First-principles data

monoclinic HfO₂, pair made of Sn replacing Hf and W replacing Hf, charge +1, spin 1/2, about C1 symmetry, nucleus: W with 7 O at 1.93 to 2.21 Å, part of the defect and with the most spin by DD-PBE0 on HSE06 geometries (remark: transition-metal guests' couplings missed their lab check; much of the isotropic part may be the PAW potential's error; the PAW potential made test molecules' isotropic parts too large; the orbital term is left out, and may be large; the isotropic part lacks core polarization) => ¹⁸³W isotropic hyperfine coupling constant -198 MHz
GaAs, interstitial W atom, charge +1, spin 1/2, about C3v symmetry, nucleus: W with 4 Ga at 2.57 to 2.74 Å and 6 As at 2.78 to 2.89 Å, part of the defect and with the most spin by PBEsol on HSE06 geometries (remark: transition-metal guests' couplings missed their lab check; much of the isotropic part may be the PAW potential's error; the PAW potential made test molecules' isotropic parts too large; the orbital term is left out, and may be large; the isotropic part lacks core polarization) => ¹⁸³W isotropic hyperfine coupling constant -28.9 MHz